With DFT (PBE), we obtain for yttrium scandium titanium oxide (Y₂ScTiO₆) [I4/m, No. 87] an enthalpy of formation of -3.19 eV/atom.